Calculated properties

| Crystal | Symmetry | Case | Functional | Remark | Enthalpy difference with respect to the C2/m structure [meV atom⁻¹] |
|---|---|---|---|---|---|
| Se | Pm-3m | at 1 GPa | MACE-MPA-0 (machine-learned potential) | doubtful: the reference from which the result counts may be unsound | 0.000 |
| corundum (alumina) | - | P = 7.5 GPa | PET-OMAD-S (machine-learned potential) | - | -73.98 |